Simulation summary

adsorbed CH3C(CH2)N on Al-terminated Al3Ta(110)
functional: r2SCAN+rVV10//rev-vdW-DF2
remark: the same calculation in rev-vdW-DF2 missed its lab check
formation energy w.r.t. CH4(g) + NH3(g) + H2(g): 2.65 eV

near-interface oxygen vacancy in a-Al2O3/a-In3GaZn2O8, layer: amorphous In3GaZn2O8, distance from interface 1: 2.6 Å, bonded atoms: 3 In + 1 Zn, Fermi level: VBM of a-In3GaZn2O8, reference: O2 molecules
functional: HISS
remark: one site in one model; not converged with the cell's size; not checked against measurements
defect formation energy in charge state +1: 0.92 eV

CH3CCH3 on (131)-oriented C54 TiSi2 with a mixed Si/Ti terminating layer (crystal axes chosen so that a < b < c)
functional: r2SCAN+rVV10//rev-vdW-DF2
remark: the same calculation in rev-vdW-DF2 missed its lab check
energy of formation from CH4(g) and H2(g): 1.81 eV

CH2NCH2 adsorbed on Ni/Si-terminated NiSi(111)
functional: optB88-vdW//rev-vdW-DF2
remark: the same calculation in rev-vdW-DF2 missed its lab check
formation energy w.r.t. CH4(g) + NH3(g) + H2(g): 1.14 eV

adsorbed H atom on H-precovered Ru(0001), precoverage 5.0 × 10¹⁴ cm⁻², lateral cell area: 1.59 nm²
functional: optB88-vdW//rev-vdW-DF2
remark: the same calculation in rev-vdW-DF2 missed its lab check on clean surfaces
energy of formation from H2(g): -0.53 eV

Ti(HBr)NBr adsorbed on N/Ti-terminated TiN(100)
functional: RPBE//rev-vdW-DF2
remark: the same calculation in rev-vdW-DF2 missed its lab check
formation energy ΔE_f with respect to solid titanium and gaseous HBr, NH3 and H2: -1.24 eV

C2(ads) on IrAl(110) with Al/Ir termination
functional: r2SCAN+rVV10//rev-vdW-DF2
remark: the same calculation in rev-vdW-DF2 missed its lab check
energy of formation from CH4(g) and H2(g): 3.70 eV

SiBr2N(CH3)2 adsorbed on Si-terminated ZrSi2(021) (axes c < a < b)
functional: r2SCAN+rVV10//rev-vdW-DF2
remark: the same calculation in rev-vdW-DF2 missed its lab check
formation energy w.r.t. CH4(g), NH3(g), SiH4(g), HBr(g) and H2(g): -1.45 eV